## alpha-alumina in R-3c, no. 167, F<sub>O</sub>–H<sub>i</sub> complex, charge +1, spin 1/2, about C1 symmetry, nucleus: Al with 5 O at 1.86 to 1.95 Å, 1 H at 1.93 Å and 1 F at 2.03 Å, 1.93 Å from the atom with the most spin
HSE06 hybrid DFT results
remark: this charge is never the stable one
²⁷Al C<sub>Q</sub>: 7.06 MHz
EFG asymmetry parameter η: 0.13
spin-up minus spin-down electron count in the atom's Voronoi cell: 0.007 electrons
spin-up minus spin-down s occupation in the atom's PAW sphere: -0.002 electrons
l = 1 component of the spin population in the atom's PAW sphere: 0.003 electrons
d-projected spin magnetization within the atom's PAW sphere: 0.007 electrons

## aluminum nitride, C<sub>Al</sub>, charge +2, spin 1/2, about Cs symmetry, nucleus: Al with 4 N at 1.87 to 1.90 Å, 1.9 Å from the atom with the most spin
r2SCAN on HSE06 geometries results
²⁷Al C<sub>Q</sub>: 5.08 MHz
spin-up minus spin-down electron count in the atom's Voronoi cell: 0.000 electrons